Computed values

Ga3PtNb12 in Pmmm
functional: r2SCAN meta-GGA
unscreened Drude plasma energy: 2.93 eV
minimum unscreened ħω_p over polarizations: 2.45 eV
lowest plasmon frequency: 19.79 eV
quasi-static Q_LSPR (−ε_1/ε_2) at 633 nm: 0.19
total solar absorptance of an opaque surface: 34 %
daylight transmittance of a 10 nm film: 15 %

In3Rh7 in C2/m
functional: r2SCAN meta-GGA
unscreened Drude plasma energy: 3.34 eV
minimum unscreened ħω_p over polarizations: 2.71 eV
quasi-static Q_LSPR (−ε_1/ε_2) at 633 nm: 0.50
total solar absorptance of an opaque surface: 31 %
daylight transmittance of a 10 nm film: 19 %
hyperbolic window width: 0.00 eV

Ru3Zr3Ge2B in P-62m
functional: r2SCAN meta-GGA
unscreened Drude plasma energy: 3.48 eV
minimum unscreened ħω_p over polarizations: 1.36 eV
lowest plasmon frequency: 20.00 eV
total solar absorptance of an opaque surface: 44 %
daylight transmittance of a 10 nm film: 16 %
hyperbolic window width: 0.35 eV

CrMo3V4 in P4/mmm
functional: r2SCAN meta-GGA
unscreened Drude plasma energy: 6.42 eV
minimum unscreened ħω_p over polarizations: 5.26 eV
lowest plasmon frequency: 11.20 eV
total solar absorptance of an opaque surface: 35 %
daylight transmittance of a 10 nm film: 14 %
hyperbolic window width: 0.00 eV